Task: estimate the scalar-relativistic r2SCAN result for an isolated Sr⁰–Y⁰ atom pair (lowest electronic state found, classical scattering, repulsive part of the potential, Y projectile on a stationary Sr target, lab-frame energy) (remark: not checked against measurements).
Answer: elastic stopping cross section at 201 eV 520 eV Å², elastic stopping cross section at 604 eV 947 eV Å², elastic stopping cross section at 2015 eV 1630 eV Å² and elastic stopping cross section at 6044 eV 2540 eV Å²

Q: What does HSE06 on r2SCAN geometries give for an O atom (neighbours Ga at 1.94 Å (which has 5 O), In at 2.16 Å (6 O), In at 2.20 Å (4 O), In at 2.21 Å (5 O); 3.19 Å from the defect) at an O vacancy holding one H (charge 0; as H on metal; the missing O was bonded to 1 In, 1 Ga and 1 Zn; nearest metals Ga at 1.9 Å, Zn at 2.3 Å, In at 2.3 Å, Zn at 2.7 Å and In at 3.2 Å) in low-density amorphous structure of InGaZnO4 at 5.24 grams per cubic centimetre (remark: not checked against measurements; a learned potential made the glass; it may ionize in a larger cell; this form is never the stable one in HSE06)?
A: The isotropic ¹⁷O hyperfine constant a_iso is -91.0 MHz, the oxygen-17 principal hyperfine parameter A of smallest magnitude is -81.0 MHz, the principal ¹⁷O hyperfine coupling constant of intermediate magnitude is -81.0 MHz and the principal ¹⁷O HFCC (largest in magnitude) is -110 MHz.

Q: What does HSE06-D3(BJ)//r2SCAN+rVV10 give for the reaction H* + H* → H2(g) (recombinative desorption) at the two atoms of one dimer (Si-H and Si-H) on otherwise clean Si(001)-2×1 with an in-plane strain of +1.5% (cell cross-section 2.44 nm² parallel to the surface) (remark: not checked against measurements)?
A: The reaction energy including product desorption is 2.08 eV, the pre-desorption reaction energy (to adsorbed products) is 1.99 eV and the energy required to desorb the gaseous product is 0.09 eV.

Q: What does hybrid DFT (HSE06) give for a substitutional Sc impurity at the Hf site in m-HfO2 (charge state -1)?
A: The on-site IFC of Sc (softest axis) is 14.9 eV/Å², the intermediate principal value of the onsite force-constant tensor Φ_ii of the scandium atom is 16.2 eV/Å² and the Sc self-force constant along the stiffest principal axis is 16.8 eV/Å².

Q: What does rev-vdW-DF2 on r2SCAN+rVV10 geometries give for one cobalt atom on an unsupported 1H-WS2 monolayer with a pair of sulfur vacancies stacked directly above one another in the two faces (remark: the same calculation in r2SCAN+rVV10 missed its lab check)?
A: The −ΔE_ads at the most stable site, relative to the free atom is 3.59 eV, the energy of the transition state for crossing the sheet, with the free atom as zero is -1.29 eV, the relative energy of the deepest site (zero: adatom on pristine sheet) is -1.09 eV and the saddle-point energy for permeation through the sheet, relative to an adatom on the pristine sheet is 1.21 eV.

Task: estimate the r2SCAN+rVV10 result for the reaction H(g) → H(surface) on reconstructed, initially clean β-Ga2O3(010) surface with 2.9 adsorbed H atoms per nm² (simulation cell with a 1.37 nm² cross-section parallel to the surface) (remark: not checked against measurements; a rebuilt layer, which a real surface needn't reach).
Answer: mean energy change of the reaction on going from zero to this coverage -3.04 eV

Q: What does PBE0-D3(BJ)//ωB97X-D3(BJ) give for the electron-induced dipolar dissociation of gaseous BH2(NH2) into H⁻ and BH(NH2)⁺ (remark: not checked against measurements)?
A: The 0 K thermochemical threshold energy is 10.80 eV.

Q: What does r2SCAN+rVV10 give for substrate-free 1L-GaTe with one adsorbed Au atom?
A: The favored charge state with the Fermi energy at the gap centre is 0.00 e.

Q: What does RPBE//rev-vdW-DF2 give for SiClI_ad → SiCl_ad + I_ad on PtSi (011) (Si-terminated, axes b < a < c) (remark: not checked against measurements)?
A: The energy change of the surface reaction, each species adsorbed on its own is -0.57 eV.

Task: estimate the r2SCAN+rVV10 result for monoclinic (P21/c) ZrO2 with V on 12.5% of the cation sites and compensating vacancies on 3.12% of the cation sites (stress-free, one quasi-random Zr27V4O64 cell).
Answer: average effective coordination number of V 4.1, average first-shell bond length of V 1.773 angstrom, average effective coordination number of Zr 6.5, average first-shell bond length of Zr 2.130 angstrom, average effective coordination number of O 2.9 and average first-shell bond length of O 2.055 angstrom

Task: estimate the PBE0-D3(BJ)/SMD//B3LYP-D4 with no outer waters result for the aqueous conversion of C6H7O7⁻ (singlet, protonated at alcohol O and carboxyl O ×2) to C6H7O7⁻ (singlet, closed by a hydrogen bond from an acidic OH to another of its oxygens, protonated at alcohol O and carboxyl O ×2) (ligand, in any protonation state: citrate) (remark: not checked against measurements).
Answer: standard Gibbs energy change at 25 °C -27.2 kJ mol⁻¹

Task: estimate the rev-vdW-DF2 with HSE06 band edges result for a substitutional Ni impurity at the Ba site in tetragonal BaTiO3 [P4mm] (using elemental reference phases for the atomic chemical potentials) (remark: the perfect host is probably unstable at 0 K; not checked against measurements).
Answer: formation energy with the Fermi level at midgap 6.34 eV and preferred defect charge q with the electron chemical potential at mid-gap 0.00 e